First-principles data

- Co$_{2}$Ni$_{2}$InSb (cobalt nickel indium antimonide) (space group #187), (11$\bar{2}$0) surface, 8.5 Å slab: r²SCAN (remark: not the ground state; doubtful) WF 4.53 eV
- intermetallic Ta$_{3}$Ag$_{2}$, thin (110)-oriented layer, roughly 7 angstroms thick: GGA-PBEsol WF 4.64 eV
- Cd$_{2}$HgO$_{3}$ (cadmium mercury oxide) (space group #166), (10$\bar{1}$0) surface, 4.9 Å slab: r²SCAN WF 5.01 eV
- LaNiSnSi (lanthanum nickel tin silicide) (space group #63), (001) surface, 6.5 Å slab: SOGGA WF 3.88 eV
- intermetallic RhAu$_{3}$Cu$_{4}$ (space group #12), (100) surface, 10.0 Å slab: r²SCAN WF 4.90 eV
- ordered MoSe$_{1.5}$Te$_{0.5}$ (space group #6), two-dimensional (2D) nanosheet, 3 monolayers: r2SCAN+rVV10 (remark: doubtful) WF 5.41 eV
- intermetallic Mg$_{3}$Y$_{2}$Au$_{4}$ (space group #164), (0001) surface, 9.5 Å slab: HSE WF 3.61 eV
- LaNiAgSi$_{2}$ (lanthanum nickel silver silicide) (space group #129), (100) surface, 4.2 Å slab: WC WF 2.80 eV
- Cu3Au-type MgPt$_{3}$, (111) surface, 11.3 Å slab: GGA-PBEsol WF 4.94 eV
- intermetallic BaZn$_{2}$InSn (space group #129), (100) surface, 9.3 Å slab: rVV10 WF 3.71 eV
- Ta$_{3}$NbC (tantalum niobium carbide) (space group #12), (110) surface, 6.3 Å slab: r²SCAN WF 3.57 eV
- intermetallic Au$_{8}$In (space group #12), (100) surface, 12.9 Å slab: HSE WF 4.78 eV
- plutonium trichloride (PuCl$_{3}$) (space group #176), (0001) surface, 6.2 Å slab: GGA-PBEsol (remark: doubtful) WF 5.15 eV
- YScCu2 (space group P4/mmm), (110) surface, 4.7 Å film: r2SCAN+SOC WF 3.30 eV
- ordered Zr$_{0.5}$Ti$_{0.5}$NiGe (space group #160), (11$\bar{2}$0) surface, 8.1 Å slab: DFT-LDA (remark: doubtful) WF 4.16 eV
- Ti$_{6}$C$_{5}$ (titanium carbide) (space group #12), (110) surface, 8.7 Å slab: vdW-DF3-opt1 WF 3.00 eV